First-principles data

Compound, Space group, System, Method, Remark, E_vac − E_CBM [eV], measured
(010) Ta2O5 surface, No. 65, 6.5 Å slab, PBE0@PBE, -, 2.70, Ta2O5 (phase not stated): electron affinity = 3.3 eV
(010) GeSiO4 surface, No. 14, 4.4 Å slab, HSE06@PBE, -, 5.23, -
Mg2Sn2As3, R3m, "(11-20) surface, 8.1 Å film", DFT-PBE, -, 3.75, -
Bi3SbSe3Te3, -, sheet, DFT-PBEsol, doubtful, 4.89, -